Simulation summary

With rev-vdW-DF2, we obtain for the reaction CO* → C* + O* on Si-terminated C49-TiSi2(021) (axes a < c < b) a stretched C-O bond length in the TS geometry (bond breaking) of 1.80 Å, an absolute value of the transition-state imaginary frequency, frozen slab of 396 cm-1, a net Bader charge on the adsorbate in the activated complex of -2.78 e and a ZPE correction to E<sub>a</sub>,fwd of -0.06 eV.

With HSE06 on r²SCAN geometries, we obtain for an O atom (bonded to 1 In and 2 Ga at 1.86 to 2.17 Å) in reduced-density amorphous InGaZnO<sub>4</sub> (ρ = 5.53 g cm⁻³) (melt-quench model no. 2, without defects) (remark: such values missed their lab check; a learned potential made the glass) a C_Q(¹⁷O) of 3.70 MHz.

With rev-vdW-DF2, we obtain for ring-C6 adsorbed on Al/Sc-terminated Al3Sc(111) (ring-C6: a ring of bare carbon atoms) (remark: this method missed its lab check) a formation energy ΔE<sub>f</sub> with respect to gaseous CH<sub>4</sub> and H<sub>2</sub> of 9.37 eV.

With GGA-PBEsol, we obtain for a single Mo adatom on Mo(110) with W in a quarter of its top layer (remark: the same calculation in r2SCAN+rVV10 missed its lab check on metal adatoms; the added element's arrangement is assumed) an adsorption energy relative to the free atom (negative = bound) of -5.962 eV.

With ωB97M-V//ωB97X-D3(BJ), we obtain for the gas-phase dissociation SiH3F⁺ (in loosely held pieces) → SiH2F⁺ + H (remark: not checked against measurements) a dissociation energy at 0 K of 0.87 eV.

Calculations on the reaction chain-C6* → 2 CCC* on Si-terminated IrSi(011) (axes b < a < c) (chain-C6: a chain of bare carbon atoms) with RPBE//rev-vdW-DF2 yield a reaction barrier measured from the adsorbed reactant of 1.69 eV.

With ωB97M-V/SMD//B3LYP-D4 with no outer waters, we obtain for aqueous [VO(C6H5O2)(OH)(H2O)2]⁺ (distorted octahedral, singlet, ligand bound by 1 phenolic O and 1 phenolic OH, protonated at coordinated phenolic O; ligand, in any protonation state: catecholate) a Wiberg bond order from V to the ligand's phenolic O of 0.88, a Wiberg bond order from V to the ligand's phenolic OH of 0.13, a V–O(oxo) WBI of 2.15, a Wiberg bond order of the V–hydroxide bond of 0.98, a WBI_min(V–OH2) of 0.29 and a max. WBI(V–OH2) of 0.33.

With rev-vdW-DF2, we obtain for an antiparallel bilayer of WSe2 in AbA BaB stacking (atomic planes listed from the bottom, A/B/C for anions and a/b/c for cations) (remark: not checked against measurements) an interlayer shear mode (SM) frequency for rigid layers of 15.8 cm-1 and a rigid-layer LBM frequency of 26.8 cm-1.

With PW6B95-D3(BJ)//ωB97X-D3(BJ), we obtain for the gas-phase oxidative addition Rh(MeCp) + Si2H6 → Rh(MeCp)(SiH3)2 (remark: the same calculation in ωB97M-V missed its lab check on transition metals' reaction enthalpies) an enthalpy change of the reaction at 298 K of -216.7 kJ/mol.

Calculations on the band of the symmetric C-H stretch of CH3 bonded to Al (2 modes per cell) at the reacting site after the step Si-H* + AlMe3 → Si-AlMe2* + CH4 on H-terminated Si(100)-(2×1) (one H per dimer atom) (computational cell 1.2 nm² in area) with rev-vdW-DF2 (remark: not checked against measurements; the product may have lower forms) yield an IR intensity per cell from the dynamic dipole normal to the surface of 3.5 km/mol.

Calculations on an In atom (bonded to 5 O; 3.99 Å from the defect) at an O vacancy (charge +2; the missing O was bonded to 2 In, 1 Ga and 1 Zn; nearest metals In at 2.0 Å, Zn at 2.3 Å, Ga at 2.3 Å, In at 2.7 Å and In at 3.4 Å) in a-InGaZnO (In:Ga:Zn = 4:2:3) with r²SCAN (remark: not checked against measurements; a learned potential made the glass; the structure isn't a minimum in HSE06; without the cell's charged background, about 0.2 eV higher per unit of positive charge; with the core hole its sign may differ) yield an In 1s BE shift (initial state only) vs. mean In BE of the defect-free film of -0.07 eV and an In 1s BE shift (initial state only, same atom, defective minus pristine) of 0.14 eV.

Calculations on an isolated pair of neutral N and Ti atoms (lowest electronic state found, the interaction energy over the bare nuclei's repulsion) with scalar-relativistic r²SCAN (remark: not checked against measurements) yield a screening function φ(0.1 Å) of 0.505, a screening function φ(0.125 Å) of 0.442, a screening function φ(0.15 Å) of 0.390, a screening function φ(0.2 Å) of 0.304, a screening function φ(0.25 Å) of 0.237 and a screening function φ(0.3 Å) of 0.188.

With ωB97M-V//ωB97X-D3(BJ), we obtain for the gas-phase dissociative electron attachment e⁻ + PH2(NEtMe) → PH2 + NEtMe⁻ (remark: not checked against measurements) a thermodynamic threshold energy at 0 K of 2.23 eV.

Calculations on octamethylcyclotetrasiloxane adsorbed on α-cristobalite SiO2(101) with 4.9 single silanols per nm² (associative (non-dissociative) adsorption at 0.61 nm⁻²) with r²SCAN+rVV10 yield a shortest O-H···O hydrogen bond length, from surface H to acceptor O of 1.84 Å, a largest change in d(Si–O) from the free to the adsorbed molecule of 0.020 Å and a largest change in d(Si–C) from the free to the adsorbed molecule of -0.013 Å.

Calculations on an ordered alloy with Sc on 1 of 8 Ga sites in GaAs (F-43m) (neutral Ga7ScAs8 cell of symmetry F-43m, in tension along [111], other stresses relaxed) with GGA-PBEsol yield a true axial stress σ<sub>t</sub> under 1% tensile strain of 0.96 GPa, a true axial stress σ<sub>t</sub> under 2.5% tensile strain of 2.39 GPa, a true axial stress σ<sub>t</sub> under 5% tensile strain of 4.71 GPa, a true axial stress σ<sub>t</sub> under 7.5% tensile strain of 6.81 GPa, a true axial stress σ<sub>t</sub> under 10% tensile strain of 8.63 GPa and a true axial stress σ<sub>t</sub> under 12.5% tensile strain of 9.96 GPa.

With LDA, we obtain for Ca-Si co-doped wurtzite AlN with 16.7% Ca and 16.7% Si on the cation sites (fully relaxed, single Al<sub>32</sub>Ca<sub>8</sub>Si<sub>8</sub>N<sub>48</sub> SQS, single domain) (remark: the same calculation in r2SCAN+rVV10 missed its lab check; functionals disagree widely) a 33 component of the piezoelectric strain tensor d of 6.8 pm/V and a thin-film piezoelectric coefficient d33,f along c, substrate-clamped of 4.54 pm/V.

Calculations on the V<sub>O</sub>-V<sub>O</sub> associate in theta-Al<sub>2</sub>O<sub>3</sub> (No. 12) (global-minimum configuration found for each charge state) with HSE (remark: not checked against measurements) yield a V<sub>rel</sub> (q = 0) of -3.9 Å^3, a slope of the defect formation energy versus biaxial strain in the (001) plane (tensile positive) for charge state 0 of 118 meV/% and a slope of defect formation energy vs. axial tensile strain, uniaxial stress in the [100] direction, q = 0 of -29 meV/%.

Calculations on an Al atom (bonded to 4 O at 1.73 to 1.84 Å; 3.1 Å from the defect's centre; 2.9 Å into the amorphous Al2O3 from the interface) at interstitial H (charge -1; 2.2 Å into the amorphous Al2O3 from the interface) in a stack of amorphous Al2O3 on amorphous SiO2 with PBEsol ΔSCF on HSE06 geometries (remark: atoms' shifts narrowly missed their lab check; one small model of the interface; includes a wider rearrangement of the stack; the frozen core made Al's shifts 12% off in test molecules) yield an Al 2p BE shift vs. the same atom without the defect of 0.20 eV, an initial-state contribution to the Al 2p core-level shift relative to the same atom without the defect of 0.24 eV and a final-state component of the Al 2p CLS vs. the same atom in the defect-free cell of -0.04 eV.

Calculations on the gas-phase dissociative electron attachment e⁻ + Nb(NtBu)H → NbH + NtBu⁻ with ωB97M-V//ωB97X-D3(BJ) (remark: not checked against measurements; unsure, as CCSD(T) disagrees) yield a thermodynamic threshold energy at 0 K of 4.99 eV.

Calculations on N<sub>Sb</sub> in B3 AlSb (electrically neutral, 1x10^20 defects/cc) with PBEsol (partly with r²SCAN force constants) + T-matrix and Boltzmann transport (remark: the same calculation in r2SCAN missed its lab check) yield a phonon thermal conductivity at 300 K with mean free paths limited to 20 nm by boundary scattering of 3.15 W/mK, a phonon thermal conductivity at 300 K with mean free paths limited to 100 nm by boundary scattering of 6.06 W/mK and a phonon thermal conductivity at 300 K with mean free paths limited to 1000 nm by boundary scattering of 12.3 W/mK.

Calculations on HfCl4 adsorbed on a full inhibitor layer of CF3COOH (bound by CF3COOH → C2O2F3* + ½ H2; 6.3 per nm²), less one molecule per cell, on bare Ru(0001) surface (1.57 nm² of surface per supercell) with rev-vdW-DF2//r²SCAN+rVV10 (remark: not checked against measurements) yield an adsorption energy for molecular (undissociated) adsorption, negative if favorable of -0.26 eV.

Calculations on H<sub>i</sub> in wurtzite GaN (No. 186) (charge 0, spin 1/2, about C3v symmetry, nucleus: N with 4 Ga at 1.94 to 1.95 Å, 5.18 Å from the atom with the most spin, mean of 3 alike) with HSE (remark: this charge is never the stable one) yield an a<sub>iso</sub>(¹⁴N) of 2.07 MHz, a dipolar hyperfine coupling T of ¹⁴N (A∥ = A<sub>iso</sub> + 2T) of 0.34 MHz, an e²Qq/h (¹⁴N) of 0.06 MHz, a Voronoi spin population of the atom of 0.006 electrons, a spin-up minus spin-down s occupation in the atom's PAW sphere of 0.001 electrons and a p contribution to the site's PAW-sphere spin magnetisation of 0.004 electrons.

Calculations on an O atom (of a hydroxyl; neighbours Zn at 1.99 Å (which has 4 O), Zn at 2.02 Å (4 O), Zn at 2.14 Å (4 O); H at 0.966 Å; 0.97 Å from the defect) at interstitial H (charge -1; as a hydroxyl; nearest metals Zn at 2.5 Å, Zn at 2.5 Å, Zn at 2.5 Å, Ga at 3.2 Å and Ga at 3.2 Å) in a-InGaZnO (In:Ga:Zn = 1:2:1) with r²SCAN (remark: such values missed their lab check; a learned potential made the glass; metals trap two of the electrons, and in HSE06 such forms are almost never as stable as charge +1; includes a lasting rearrangement of the glass) yield a C_Q(¹⁷O) of -6.43 MHz and a η (EFG) of 0.22.

Calculations on a vacuum-separated Hf<sub>0.5</sub>Zr<sub>0.5</sub>O<sub>2</sub> (001) slab containing 4 cation planes and constructed from the non-centrosymmetric orthorhombic structure (space group Pca2_1) (bare slab with optimized in-plane lattice, c as the polar axis, Hf planes alternating with Zr planes, areas and positive/negative faces defined as cut) with r²SCAN+rVV10 (remark: not checked against measurements; the film left that phase as it relaxed, and what it became depends on the search) yield a surface excess energy per unit area relative to the parent crystal, averaged over both sides of 1.221 J/m2, an energy with respect to the bulk monoclinic (P21/c) phase of 543.1 meV per cation and a difference in vacuum energy level, positively poled face minus negatively poled face of 0.00 eV.